{"compound": "AgPdTa", "space_group": "P4/nmm", "method": "DFT-r2SCAN", "V/N [A^3/atom]": 16.7}
{"compound": "anatase (TiO2)", "system": "(101) facet", "method": "r²SCAN+rVV10", "specific surface energy [J/m^2]": 0.85, "experimental value": "TiO2 (anatase, I41/amd): mean surface energy 0.7 J/m²"}
{"compound": "RhPdAl2", "space_group": "R-3m", "method": "DFT-r2SCAN", "total magnetic moment per atom [Bohr magnetons per atom]": 0.00}
{"compound": "InAsS4", "space_group": "I-4", "method": "HSE06+D3", "calculated min. direct gap [eV]": 3.38, "calculated band gap with SOC [eV]": 2.96, "calculated density [g/cm^3]": 3.63, "energy above the convex hull of competing phases [meV/atom]": 83}
{"compound": "Na12BiNb3O16", "space_group": "R3m", "method": "DFT-r2SCAN", "total magnetic moment per atom [Bohr magnetons per atom]": 0.00}
{"compound": "CuSbS3", "space_group": "R-3", "method": "r²SCAN+rVV10", "total magnetic moment per atom [Bohr magnetons per atom]": 0.00}
{"compound": "Sr3Th3F16", "space_group": "P31m", "method": "r²SCAN+rVV10", "E_f [eV atom⁻¹]": -4.28}
{"compound": "BeReLaB3", "space_group": "Pbam", "system": "(110) facet", "method": "DFT-r2SCAN", "specific surface energy [J/m^2]": 2.01}
{"compound": "Tl3Pd5", "space_group": "C2/c", "system": "(011) facet", "method": "DFT-r2SCAN", "vacuum work function [eV]": 4.24}
{"compound": "Hf7Sr16PoO32", "space_group": "P-1", "system": "treated as non-magnetic", "method": "PBE0", "V/N [A^3/atom]": 15.5}
{"compound": "wurtzite SiC", "method": "DFT-r2SCAN", "calculated density [g/cm^3]": 3.22, "cohesive energy Ec [eV atom⁻¹]": 6.43, "experimental value": "density 3.214 g/cm³ (2H, 293 K); SiC (zincblende, F-43m): cohesive energy 6.15 eV per atom"}
{"compound": "Sc2MoO6", "space_group": "P42/mnm", "method": "DFT-r2SCAN", "G-modulus [GPa]": 89, "elastic modulus [GPa]": 233}